Calculated properties

1. unmodified HfO₂(1̄11) in the monoclinic phase, ordered monolayer of the thiol C8H18S (R-SH → RS* + H*, R = octyl, H* on a surface anion), 4.58 × 10¹⁴ molecules/cm², 2 per cell: optB88-vdW on rev-vdW-DF2 geometries (remark: not checked against measurements; protons moved, so the layer isn't quite the equation's product) energy change per molecule on reaction of the gas with the uncoated surface (negative if energy is released) -2.05 eV
2. (2×2)-O/Ru(0001) with 1/4 ML of O at hcp sites, reaction ZnEt2 → ZnEt* + Et* (dissociative adsorption), in-plane supercell area 1.01 nm²: RPBE//r²SCAN+rVV10 (remark: not checked against measurements) energy of reaction, from isolated reactants to product -0.43 eV, energy change from the separated reactants to the product, at the best site located -0.31 eV
3. one Co atom on free-standing pristine monolayer 1H-NbS2, where it lands: rev-vdW-DF2 atoms-in-molecules (AIM) charge on Co 0.28 e, local magnetic moment on the Co atom from Hirshfeld partitioning 1.12 μB, total magnetic moment 3.27 μB, minimum Co–S distance 2.11 Å, minimum Co–Nb distance 2.66 Å
4. InGaZnO₄ (amorphous, low density, 4.75 g/cm³), O atom (neighbours Ga at 1.84 Å (which has 4 O), In at 2.10 Å (4 O), In at 2.15 Å (6 O); 2.65 Å from the defect) at an O vacancy (charge 0; the missing O was bonded to 1 In, 1 Ga and 2 Zn; nearest metals Zn at 2.1 Å, Ga at 2.2 Å, In at 2.3 Å, Zn at 2.4 Å and Zn at 3.0 Å): LAK on r²SCAN geometries (remark: such values missed their lab check; a learned potential made the glass) ¹⁷O quadrupolar coupling constant C_Q 4.62 MHz, quadrupolar asymmetry parameter ηQ 0.34
5. Se-for-Mo substitution in a suspended 2H Janus MoSSe monolayer: HSE06 hybrid DFT (remark: such sites, shapes and spins missed their lab check) total magnetic moment (spin only) in charge state +1 1 μB, total magnetic moment (spin only) in charge state -1 1 μB, total magnetic moment (spin only) in charge state -2 0.0 μB
6. amorphous indium gallium zinc oxide with an atomic ratio of In:Ga:Zn = 4:2:3, O atom (neighbours Ga at 1.84 Å (which has 3 O), Zn at 1.90 Å (4 O), In at 2.14 Å (5 O); 2.23 Å from the defect) at an O vacancy holding two H (charge 0; as two H on metals; the missing O was bonded to 2 In and 2 Ga; nearest metals Ga at 1.7 Å, Ga at 2.2 Å, In at 2.4 Å, In at 2.4 Å and Zn at 3.6 Å): LAK on r²SCAN geometries (remark: such values missed their lab check; a learned potential made the glass) ¹⁷O quadrupolar coupling constant C_Q 5.17 MHz, quadrupolar asymmetry parameter ηQ 0.13
7. H-precovered 4H-SiC(0001) surface with bilayer steps, bare only where the reaction needs open sites, reaction NH3(g) → NH2* + H* (dissociative adsorption; NH2 goes to the Si atom and H to the C atom) at an atom of a step's edge and a top atom bonded to it (bare C and bare Si), in-plane supercell area 2.62 nm²: ωB97M-V//r²SCAN+rVV10 (remark: r2SCAN+rVV10 missed its lab check on barriers) activation energy with respect to the adsorbed reactant 0.84 eV, saddle-point energy relative to the separated reactants -1.06 eV, reverse activation energy 2.58 eV
8. a free-standing (001) film of 4 cation layers cut from monoclinic (P21/c) Hf0.5Zr0.5O2, Hf and Zr in alternate planes, bare: r²SCAN+rVV10 (remark: not checked against measurements; the k-mesh can miss a band edge) ionisation potential referenced to the higher of the two faces' vacuum levels 7.35 eV, ionization energy (IE) on the side with the lower vacuum energy 7.31 eV, electron affinity referenced to the higher of the slab's two vacuum levels 3.38 eV, electron affinity relative to the lower of the film's two vacuum levels 3.33 eV, calculated bandgap energy (counting any surface states) 4.0 eV